Computed values

Task: estimate the r2SCAN meta-GGA result for an ordered alloy with Sb on 1 of 4 As sites in GaAs (space group F-43m) (neutral Ga4As3Sb cell of symmetry P-43m) (remark: good to about 1 Å³).
Answer: misfit volume per Sb solute atom with respect to the pure host 11.9 Å³